Computed values

According to PBEsol, TaAlB₄ in No. 191 has a surface energy of the lowest termination of the easiest face of 1.48 J/m². At the r²SCAN level, In5Bi in P-1 (no spin) shows a formation energy of 0.00 eV/atom. According to r2SCAN+rVV10, Cu₄HfTe₄ in No. 160 has a shear modulus of 25 GPa and a Young's modulus of 64 GPa. According to r²SCAN, the (110) surface of Tc2Ge in I4/mmm has a work function of 4.44 eV. At the r²SCAN level, Fe12SiB5 in Immm shows a volume of 9.7 Å³/atom. At the r²SCAN level, Sc₆O₅ in No. 12 shows a shear modulus of 84 GPa and a Young's modulus of 216 GPa. At the r²SCAN level, Fe₅Zn₃ in No. 65 shows a formation energy of 0.01 eV/atom. At the r²SCAN level, a neutral Se vacancy in Ga5As3Se3 in Pmm2 (Se-rich) shows a formation energy of 1.98 eV. According to r2SCAN+rVV10, Cs₂CdS₂ in No. 72 has a shear modulus of 5 GPa and a Young's modulus of 15 GPa. According to r2SCAN+rVV10, a neutral vacant In site in InAsS₄ in No. 82 (in the indium-rich limit) has a formation energy of 3.01 eV. According to r2SCAN+rVV10, against HSE06's band edges, the N interstitial in tungsten diselenide (WSe₂) in No. 194 (remark: relaxed again to a volume 9% larger than its try's) has a defect's donor level, below the conduction-band bottom of 1.40 eV, a defect's acceptor level, above the valence-band top of 0.65 eV and a defect's deepest level, from the nearer band edge of 0.65 eV. According to r²SCAN, the H interstitial in LaMg₆Ga₂ in No. 123 has a binding energy of one added H atom of -0.03 eV, a volume that one added H atom takes up of 1.8 Å³ and a change of the cell's net moment with one H atom added of 0.00 μB. According to r2SCAN+rVV10, Cs₂RbSbCl₆ in No. 225 has a density of 3.13 g/cm³, an energy above competing phases of 49 meV/atom and a cohesive energy of 3.15 eV/atom. At the r2SCAN+rVV10 level, BaGe₂P₂ in No. 105 shows a density of 4.63 g/cm³, an energy above competing phases of -21 meV/atom and a cohesive energy of 4.13 eV/atom. In experiments on BaGe2P2 (P42mc), the density is 4.6 g/cm³ (single crystal, measured density). At the r2SCAN+rVV10 level, HgAlSbTe in No. 160 shows a formation energy of -0.22 eV/atom. At the r²SCAN level, the Be interstitial in Hf₂AlN MAX phase shows a binding energy of one added Be atom of 0.06 eV, a volume that one added Be atom takes up of 2.6 Å³ and a change of the cell's net moment with one Be atom added of 0.00 μB. According to r²SCAN, PuMnGe in Pmn21 has a largest atomic moment of 5.04 μB, a magnetisation of 0.00 T, a size of the spin polarisation at Fermi level of 0.00 % and a lead of parallel spins over the best other order of -242 meV per magnetic atom. At the r²SCAN level, AgPd₅Te₈(210) surface in No. 216 shows a surface energy of 0.43 J/m2. At the HSE06 level, PbTeSe3 in Pnma shows a calculated least direct gap of 0.58 eV and a calculated band gap with spin-orbit coupling of 0.39 eV. At the r²SCAN level, Y₂PdAl in No. 123 shows a net magnetic moment of 0.00 μB/atom. According to r2SCAN, against HSE06's band edges, Li substituting for Mg in rock-salt magnesium sulfide in No. 225 has a defect's deepest level, from the nearer band edge of 0.38 eV and a defect's acceptor level, above the valence-band top of 0.38 eV. According to r2SCAN+U ΔSCF, scaled to measurement, Y₄Al₄O₁₁ in No. 1 has an estimated energy of Ce³⁺'s lowest 4f-5d absorption of 2.72 eV. According to G0W0 with spin-orbit coupling, GeSi₂Se₆ in No. 72 has a calculated band gap of 3.00 eV. At the DD-r2SCANH level, K₃Si(NO₃)F₆ in No. 194 shows a calculated band gap of 9.28 eV. At the r2SCAN, with HSE06's ε∞ level, orthorhombic samarium chromite shows a highest vibration at Γ, with the longitudinal shift of 721 cm⁻¹. According to r2SCAN+U+rVV10, NiMn₃O₈ in No. 166 has a formation energy of -1.48 eV/atom. At the r²SCAN level, AgMg3Al4(HPO4)4(PO4)4·8H2O in P1 shows a formation energy of -2.03 eV/atom. At the r²SCAN level, Y₇Al₂Te₂ in No. 44 shows a formation energy of -0.76 eV/atom. At the r2SCAN+rVV10 level, Sc₄SeS₄ in No. 12 shows a density of 3.56 g/cm³, an energy above competing phases of 45 meV/atom, a cohesive energy of 5.69 eV/atom and a states at Fermi level of 0.42 per eV per atom. At the r²SCAN level, lithium orthoantimonate (Li₃SbO₄) in No. 13 shows an energy of the cheapest swap of two unlike atoms of 2.52 eV. At the the study of doping limits (r2SCAN+rVV10, against HSE06's band edges) level, wurtzite-stannite Cu₂MgSiS₄ shows a n-type doping limit below the conduction-band bottom of 2.044 eV and a p-type doping limit above the valence-band top of 0.14 eV. According to r2SCAN+U, a neutral O vacancy in WMoO4 in Cmmm has a change of the net moment by a vacancy of 2 μB.